{"compound": "L12-ordered Fe3Pt (311)", "system": "4.4-Å-thick slab", "method": "r2SCAN", "net magnetization [μB per atom]": 2.44}
{"compound": "CoPt2Cu4", "space_group": "Immm", "system": "(100) surface, 4.0 Å film", "method": "r2SCAN+rVV10", "net magnetization [μB per atom]": 0.41}
{"compound": "FePt", "space_group": "C2/m", "system": "(100) surface, 17.3 Å film", "method": "vdW-DF2", "net magnetization [μB per atom]": 1.63}
{"compound": "BaGdO2", "space_group": "R-3m", "method": "MS1", "net magnetization [μB per atom]": 1.76}
{"compound": "orthorhombic Cr1 Hf2 N3 (001)", "space_group": "Immm", "system": "9.2-Å-thick slab", "method": "r2SCAN", "net magnetization [μB per atom]": 0.58}
{"compound": "trigonal Ce2 Cl2 Ge1", "space_group": "P-3m1", "method": "HSE06+D3(BJ)", "net magnetization [μB per atom]": 0.40}
{"compound": "CoAgCu", "space_group": "P2/m", "method": "SOGGA11", "net magnetization [μB per atom]": 0.52}
{"compound": "CsCl-type ZrCo", "method": "r2SCAN", "remark": "not the ground state", "net magnetization [μB per atom]": 0.50}
{"compound": "YNi2Ge", "system": "(10-10) film, about 10 Å thick (on the ordered crystal's own axes), with Co for the outermost Ni", "method": "r2SCAN", "net magnetization [μB per atom]": 0.26}
{"compound": "CaFeGe2O6", "space_group": "C2/c", "system": "(001) surface, 7.8 Å film", "method": "PBEsol", "net magnetization [μB per atom]": 0.40}
{"compound": "Ca2CuFeO3S", "space_group": "P4/nmm", "system": "(100) surface, 7.5 Å film", "method": "r2SCAN", "net magnetization [μB per atom]": 0.62}
{"compound": "orthorhombic Mn1 Ni7 Pd3 Pt1", "space_group": "Pmm2", "method": "r2SCAN", "net magnetization [μB per atom]": 0.89}